Simulation summary

Crystal	Space group	Case	Functional	Remark	Result
NH3 adsorbed on bare zinc-blende ZnS(110)	-	intact molecule, surface coverage 0.82 nm^-2	ωB97M-V//r²SCAN+rVV10	the same calculation in r2SCAN+rVV10 missed its lab check	electronic adsorption energy ΔE$_{ads}$, exothermic negative -1.28 eV
tetragonal moly disilicide	I4/mmm	freestanding (001) thin film (t = 0.78 nm), 6-atomic-layer slab, both surfaces Si-terminated, unrelaxed spacing of 1.29 Å to the subsurface Mo layer, ordered N adlayer (9.7 atoms/nm²) on the top surface, T = 300 K, transport along [110]	PBEsol on rescaled r²SCAN geometries	not checked against measurements	width-normalized ballistic conductance at ΔE$_F$ = -0.2 eV 4.24 G₀/nm; width-normalized ballistic conductance at ΔE$_F$ = -0.1 eV 5.29 G₀/nm; width-normalized ballistic conductance at ΔE$_F$ = +0.1 eV 7.07 G₀/nm; width-normalized ballistic conductance at ΔE$_F$ = +0.2 eV 6.74 G₀/nm
hexagonal tantalum mononitride	P$\bar{6}$m2	freestanding (11$\bar{2}$0) thin film (t = 1.76 nm), 12-layer slab at 300 K, current in the [1$\bar{1}$00] direction	r2SCAN	not checked against measurements; magnetic here, unlike the bulk, perhaps spuriously	width-normalized ballistic conductance at ΔE$_F$ = -0.2 eV 4.16 G₀/nm; width-normalized ballistic conductance at ΔE$_F$ = -0.1 eV 3.10 G₀/nm; width-normalized ballistic conductance at ΔE$_F$ = +0.1 eV 2.49 G₀/nm; width-normalized ballistic conductance at ΔE$_F$ = +0.2 eV 2.38 G₀/nm
TiNCl2 adsorbed on TiN(100) exposing both N and Ti atoms	-	-	RPBE//rev-vdW-DF2	the same calculation in rev-vdW-DF2 missed its lab check	formation energy relative to Ti(s), HCl(g), NH$_3$(g) and H$_2$(g) -3.44 eV
amorphous In-Ga-Zn oxide (In:Ga:Zn = 2:1:1)	-	O atom (bonded to 2 In and 2 Zn; 2.86 Å from the defect) at an O vacancy holding two H (charge +2; as one H on metal and a hydroxyl; the missing O was bonded to 1 In, 1 Ga and 2 Zn; nearest metals In at 1.8 Å, Zn at 2.0 Å, Zn at 2.2 Å, Ga at 2.4 Å and Zn at 3.6 Å)	r2SCAN	not checked against measurements; a learned potential made the glass; without the cell's charged background, about 0.2 eV higher per unit of positive charge; with the core hole its sign may differ	O 1s BE shift (initial state only) vs. mean O BE of the defect-free film -0.15 eV; ΔE$_B$(O 1s, initial state) with respect to the same site in the defect-free cell 0.04 eV
non-crystalline InGaZnO$_4$	-	O atom (bonded to 1 In, 1 Ga and 1 Zn; 3.84 Å from the defect) at interstitial H (charge -1; as a hydroxyl; nearest metals Ga at 2.4 Å, Ga at 2.5 Å, Ga at 2.7 Å, In at 2.8 Å and Ga at 2.9 Å)	LAK on r²SCAN geometries	such values missed their lab check; a learned potential made the glass; it may ionize in a larger cell; metals trap two of the electrons, and in HSE06 such forms are almost never as stable as charge +1	¹⁷O quadrupolar coupling constant C_Q 3.76 MHz
NiAl	Pm-3m	Ti on Al's site, rich limits set by the pure elements or spontaneous vacancies, ignoring other compounds	RPBE on r²SCAN geometries	not checked against measurements	dissolution energy of Ti from bulk Ti (Ni-rich) -0.90 eV; dissolution energy of Ti from bulk Ti (Al-rich) 0.14 eV
bare, unpassivated NiSi(010) (space group No. 62, Pnma setting, b shortest)	-	surface Si atom (bonded to 4 Ni and Si, and to O of the adsorbate; 0.1 Å above the adsorbate-free surface's top heavy atom) beside adsorbed atomic O, coverage = 0.89/nm2	PBEsol ΔSCF on r²SCAN+rVV10 geometries	its lab check passed, but had no case like this; the thin slab distorts; the surface is metastable, as it has a lower form; a bond of the surface opens	Fermi-referenced Si 2p3/2 XPS binding energy calibrated to a single measured peak 100.04 eV; binding energy offset of the silicon 2p3/2 photoemission peak from the substrate's own peak 0.28 eV
the aqueous cleavage of the Si-C bond of Si(OH)3-CH2CH2SiH3 (a cluster model of SiC or SiCO) by HF2⁻	-	3 further explicit waters, etchant at 1 mol/L, an alternative to the lowest path found, dissociative path	r²SCAN-D4/SMD//B3LYP-D4	this method missed its lab check; the vibrations don't confirm a saddle	Gibbs free energy barrier at 25 °C (largest rise from the reactants or any preceding minimum) 156.8 kJ mol⁻¹
cubic elemental silicon	Fd$\bar{3}$m	Si interstitial at the 30° Shockley partial dislocation, Burgers vector 1/6⟨112⟩, line along ⟨110⟩, glide plane (111), core structure: glide set, with its core atoms paired along the line, one defect per 15.4 Å of line	r2SCAN	-	distance r from the core center, most stable site, charge state 0 2.1 Å; ΔV/V (Voronoi) of its most favorable site in the clean core (q = 0) 5.0 %
CH$_2$CHCH$_2$(a) → CH$_2$CHCH(a) + H(a) on the Mo(110) facet	-	-	RPBE//rev-vdW-DF2	not checked against measurements	ΔE$_{rxn}$ (species adsorbed separately) -0.35 eV
Co substituting for Si at the coincidence interface of B20 CoSi(001) with Ti-terminated TiN(111)	-	most stable site, one antisite atom per 1.15 nm², matched at 6:15 surface cells, rotated by 0°, TiN strained by 1.5% and -2.4%	r2SCAN	an idealized interface, with no sites tried inside the TiN; the host has moments that may be an artifact; the interface was relaxed in a higher electronic state	closest Co-Ti contact of the antisite atom 2.32 Å; minimum Co-Co interatomic distance measured from the antisite atom 2.41 Å; closest Co-Si contact of the antisite atom 2.43 Å; Bader charge of the Co antisite -0.52 e; μ$_{Hirshfeld}$ of the Co antisite 1.33 μ_B; volume of the Voronoi polyhedron around the Co antisite atom 11.8 Å³
gaseous CuMe2	-	name: dimethylcopper	r²SCAN-D4//ωB97X-D3(BJ)	not checked against measurements	vertical ionisation energy (VIE) 8.32 eV; adiabatic ionisation energy to the rearranged cation 7.10 eV
second intermediate in the aqueous cleavage of the Si-O bond of Si(OH)3-OAs(OH)2 (a cluster model of arsenic-doped oxide) by H3PO4	-	3 further explicit waters, etchant at 1 mol/L, associative path; at this point: adduct	ωB97M-V/SMD//B3LYP-D4	-	Si(central)–O(leaving) Wiberg index 0.37; IAO charge on the central Si atom 1.88 e; charge of the departing O atom in the intrinsic atomic orbital basis -0.77 e
TMS-functionalized α-cristobalite SiO$_2$(101) with 2.4 O-TMS and 2.4 OH per nm²	-	surface Si atom (bonded to 4 O; 4.3 Å below the surface's top heavy atom; one of 4 alike)	r²SCAN+rVV10	one of several forms of this termination	minimum bond distance r$_{min}$(Si–O) 1.61 Å; longest Si–O bond length 1.62 Å
otherwise H-covered GaN(0001)	-	reaction GaCl3(g) + NH2* → NH(GaCl2)* + HCl(g) (exchange with a surface group; the two bonds swap partners) at a surface Ga atom, H on three top atoms in four, a neighbouring Ga bears H, 1.05 nm² cell	RPBE//r²SCAN+rVV10	not checked against measurements; the surface rearranged as it relaxed	precursor-state adsorption energy before reaction (negative = bound) -1.27 eV; reaction energy with both reactants and products at infinite separation 0.41 eV; ΔE$_{rxn}$ from the separated reactants to the adsorbed products, prior to desorption 0.35 eV; desorption energy of the gas-phase product 0.06 eV
nitrogen vacancy near the Si$_3$N$_4$/Si(001) interface	-	at a depth of 4.3 Å in amorphous Si$_3$N$_4$ from interface 2, 3-fold coordinated by Si	HISS	one site in one model; one charge is only metastable; the same calculation in HSE06 missed its lab check	0/-1 CTL with respect to the VBM of Si 1.79 eV
(2×1)-reconstructed Si$_{0.5}$Ge$_{0.5}$(100) with each dimer atom capped by one Cl	-	Ge2H6 adsorbed, 1.22 nm² of surface per supercell	r²SCAN+rVV10	not checked against measurements; a lower, reacted state exists; one random arrangement of the alloy	E$_{ads}$ of the molecule (negative = bound) -0.25 eV
gaseous Ru(allyl)Br	-	name: (allyl)bromoruthenium	CCSD(T)//ωB97X-D3(BJ)	not checked against measurements; a ground state's spin is unsure	adiabatic ionisation energy 7.91 eV
gas-phase dissociative ionization e⁻ + mmp → CH3OCH2C(CH3)2⁺ + O + 2 e⁻	-	parent molecule: 1-methoxy-2-methyl-2-propoxyl radical	r²SCAN-D4//ωB97X-D3(BJ)	not checked against measurements	0 K thermochemical limit for the reaction 10.66 eV
tetragonal silver antimony ditelluride	P4/mmm	cell and coordinates from the r²SCAN meta-GGA	LAK + Boltzmann transport with a constant relaxation time	the same calculation in r2SCAN missed its lab check on Hall coefficients for a constant mean free path; without dispersion, so weakly bound layers or chains may lie too far apart; the lattice has imaginary phonons at 295 K in one or more functionals; the mean Hall coefficient's sign depends on the scattering that is assumed; may not be converged	low-field Hall coefficient R$_0$ for H ∥ a at T = 295 K 1.33 ×10⁻¹⁰ m³/C; normal Hall coefficient at 295 K in a weak magnetic field parallel to c (negative for n-type conduction) -1.20 ×10⁻¹⁰ m³/C; orientationally averaged weak-field ordinary Hall coefficient at 295 K 0.489 ×10⁻¹⁰ m³/C
rutile-type TiO$_2$ with 1 Zr substituted for Ti per 8 formula units	-	(101) film coherently strained to RuO$_2$, space group P1, axes of the ideal rutile cell	LDA	not checked against measurements; functionals disagree on whether it's polar; for one orientation of the dopants; undoped rutile TiO2 comes out much too soft; includes local shifts around the defects	average Ti polar off-centering along a 0.002 Å; average Ti polar off-centering along b 0.006 Å; average polar displacement of Ti along c 0.001 Å
isolated neutral Se–Hf atom pair	-	energies in the center-of-mass system, collision at zero impact parameter, lowest state found	scalar-relativistic MP2	not checked against measurements	minimum interatomic separation R$_{min}$ in a collision at 1000 eV 0.670 Å
the aqueous cleavage of the Si-Si bond of Si(SiH3)(OH)2-SiH3 (a cluster model of silicon) by water (helped by ethylenediamine)	-	3 further explicit waters, etchant at 1 mol/L, associative path	ωB97M-V/SMD//B3LYP-D4	this method missed its lab check	Gibbs free energy barrier at 25 °C (largest rise from the reactants or any preceding minimum) 52.5 kJ mol⁻¹; log10 of the pseudo-first-order Eyring rate constant per bond in s⁻¹ at 25 °C and 1 mol/L etchant 3.6; log10 of the dilute-limit bimolecular TST rate constant per bond in M⁻¹ s⁻¹ at 25 °C 3.6
the gas-phase dissociation PCl2Br⁺ → PClBr + Cl⁺	-	-	ωB97M-V//ωB97X-D3(BJ)	not checked against measurements	ΔE of dissociation at 0 K 6.64 eV
an extra Rh atom in amorphous Si3N4	-	charge 0, mean over cells' lowest sites	r2SCAN	this method missed its lab check; a learned potential made the glass; the guest binds to a flaw of the glass in some cells	first-neighbour distance of the Rh atom 2.10 Å
MoCl$_5$/MgO(100), clean surface	-	intact molecule, surface coverage 0.71 nm^-2	r²SCAN+rVV10	a bond of the surface opens	Q$_{Bader}$(adsorbate), net -0.66 e; E$_{vac}$(after adsorption) − E$_{vac}$(before adsorption) 1.35 eV; size of the Hirshfeld-partitioned spin moment on the adsorbed species 1.04 μ_B
gas-phase dissociative electron attachment e⁻ + Si(vinyl)Cl3 → Si(vinyl)Cl2⁻ + Cl	-	-	CCSD(T)//ωB97X-D3(BJ)	not checked against measurements	0 K thermochemical limit for the reaction 2.42 eV
amorphous mixed oxide of indium, gallium and zinc in the atomic proportions 3:1:2	-	O atom (bonded to 1 In and 3 Zn; to 2 In and 2 Zn without the defect; 3.75 Å from the defect) at interstitial H (charge +1; as a hydroxyl; nearest metals Zn at 2.2 Å, Ga at 2.5 Å, Ga at 2.8 Å, Zn at 2.8 Å and In at 3.0 Å)	r2SCAN	not checked against measurements; a learned potential made the glass; without the cell's charged background, about 0.2 eV higher per unit of positive charge; with the core hole its sign may differ	O 1s BE shift (initial state only) vs. mean O BE of the defect-free film 0.58 eV; ΔE$_B$(O 1s, initial state) with respect to the same site in the defect-free cell 0.33 eV
gas-phase DEA pathway from Si(CF$_3$)Cl$_3$ to the fragment anion CF$_3$⁻ and its neutral counterpart SiCl$_3$	-	-	CCSD(T)//ωB97X-D3(BJ)	not checked against measurements	0 K thermochemical limit for the reaction 1.91 eV
C in place of one Si atom in the top plane of the Si/Ti-terminated C54-TiSi2(131) surface	-	axes a < b < c, C relaxes off the site	r²SCAN+rVV10 on rescaled rev-vdW-DF2 geometries	the same calculation in rev-vdW-DF2 missed its lab check on pure metals	substitutional defect formation energy (μ_C from gaseous CH$_4$ minus 2 H$_2$, μ_Si from bulk solid Si) 3.01 eV; seg. energy (ref. like site at depth 4.6 Å, negative favors this site) -1.24 eV
cubic copper	Fm$\bar{3}$m	random substitution of copper by phosphorus, 2.9 defects per 100 lattice sites	PBEsol	-	density of states at the Fermi level 0.29 states/(eV atom)